First-principles data

We ran r²SCAN+rVV10 on the reaction O-WF4(OH)* + H2O → O-WF3(OH)2* + HF (co-reactant's ligand exchange; following O-H* + WF6 → O-WF5* + HF and then O-WF5* + H2O → O-WF4(OH)* + HF; the grafted W is bonded to one O of the surface) on low-cristobalite SiO₂(101) carrying 4.9 single (Q³) SiOH groups per 100 Å² (periodic cell with a 1.63 nm² cross section) and found that its new W-O bond length in the product is 1.96 Å.